Formula, Space group, Functional, Bulk modulus [GPa]
hexagonal MgNi2Al, #194, MACE-MPA-0 (machine-learned potential), 103
HfZrRh6, P4/mmm, DFT-PBEsol, 243
tetragonal HfRh4Zn2Al, #123, PET-MAD-S 1.6 (machine-learned potential), 182
Heusler Co2FeSn, #225, DFT-PBEsol, 180